crystal & system & method & remark & desorption energy of the etch product [eV] \\
\hline
fluorinated In$_{2}$O$_{3}$(111) surface of the bixbyite phase at a F coverage of 3.4 nm⁻² & reaction In(dmae)2* + F* → In vacancy + InF(dmae)2(g) (dmae = 2-dimethylaminoethoxide) at a top In atom (originally bonded to 3 O and 3 F), 1.78 nm² cell & ωB97M-V//r2SCAN+rVV10 & not checked against measurements; a state may be metastable; crowded by its periodic images & 6.42 \\